Computed values

[r²SCAN] mercury gold sulfide (Hg3Au2S4) (Pban, #50): volume per atom = 25.3 A^3/atom
[HSE06] calcium palladium bromide (Ca2PdBr2) (P-3m1, #164): computed bandgap = 0.90 eV
[DD-r²SCANH with spin-orbit coupling] Sr3Ca3P4 (P3m1): computed bandgap = 2.81 eV
[r²SCAN] lithium cobalt ruthenium oxide (Li3Co2RuO6) (C2/m, #12): computed smallest valence-to-conduction band separation at the same k-point = 0.76 eV
[r²SCAN+rVV10] P8Cl (C2/m, #12): shear modulus G = 20 GPa, Young's modulus of elasticity = 49.1 GPa
[r²SCAN+rVV10] RbRu2O5F (Cm, #8): net spin moment = 0.00 μB/atom
[r²SCAN+rVV10] potassium gold sulfide (KAuS2) (P4/mbm, #127): computed smallest valence-to-conduction band separation at the same k-point = 1.58 eV
[r²SCAN+rVV10] vanadium chloride (VCl2) (Pnnm, #58): net spin moment = 0.00 μB/atom
[r²SCAN+rVV10] potassium arsenide (K3As7) (P1, #1): ΔEf = -0.39 eV per atom
[r²SCAN+rVV10] BaAg2SiS4 (I-42m, #121): volume per atom = 22.6 A^3/atom
[PBE] titanium indium oxide (Ti3InO) (Pm-3m, #221): volume per atom = 14.9 A^3/atom
[r²SCAN] lithium ytterbium arsenide (LiYbAs) (Pnma, #62): density ρ = 7.10 g cm⁻³, energy above the convex hull of competing phases = -44 meV/atom, cohesive energy Ec = 3.36 eV per atom, DOS at the Fermi level = 0.19 per eV per atom
[r²SCAN+rVV10] strontium magnesium fluoride (SrMgF4) (Cmc21, #36): density ρ = 3.98 g cm⁻³, energy above the convex hull of competing phases = 16 meV/atom, cohesive energy Ec = 5.28 eV per atom [experimental value: SrMgF4 (Cmcm): density = 3.9 g/cm³ (X-ray density, X-ray powder diffraction)]
[r²SCAN] Li2PdF4 (P21/c): ΔEf = -2.36 eV per atom
[r²SCAN+U] calcium cobalt aluminum oxide (Ca2CoAlO5) (C2, #5): volume per atom = 11.7 A^3/atom
[LDA] calcium indium gallium phosphide (Ca2InGa3P4) (P3m1, #156): ΔEf = -0.69 eV per atom
[r²SCAN+rVV10] alpha-WO3 (P4/nmm, #129): ΔEf = -2.31 eV per atom [experimental value: WO3 (monoclinic, P21/c): formation enthalpy = -842.7 kJ/mol (298 K)]
[PBEsol+DMFT at 600 K, paramagnetic] magnesium cadmium iron oxide (MgCd2Fe3O8) (C2/m, #12), double counting: following, kelvin: 600: PM-phase electronic gap within DMFT = 1.2 eV, maximum single-axis long-lived local moment of the paramagnetic phase from DMFT = 4.7 μB, largest equal-time local moment ⟨m_z²⟩^(1/2) from dynamical mean-field theory (DMFT) = 4.71 μB
[PBE] calcium yttrium nickel antimonide (CaY2Ni3Sb3) (Imm2, #44): ΔEf = -0.79 eV per atom
[r²SCAN] intermetallic Mg2AgAu4Pb (P63/mmc, #194): volume per atom = 19.6 A^3/atom
[r²SCAN+rVV10] sodium beryllium phosphide (NaBeP) (Pnma, #62): computed bandgap = 1.93 eV
[r²SCAN] chromium rhenium cobalt boride (CrRe3Co2B3) (Amm2, #38), NM calculation: bulk modulus B = 362 GPa
[r²SCAN+U] Be2MnO3 (Cc): volume per atom = 8.6 A^3/atom
[r²SCAN+rVV10] BiB3O6 (C2, #5): density ρ = 5.19 g cm⁻³, energy above the convex hull of competing phases = 37 meV/atom, cohesive energy Ec = 6.19 eV per atom [experimental value: density = 5.01 g/cm³]